* Al3InO6 [R3, #146]: HSE06@PBE theoretical band gap 5.5 eV
* Mg2AsI [P3m1, #156]: r2SCAN meta-GGA theoretical band gap 2.2 eV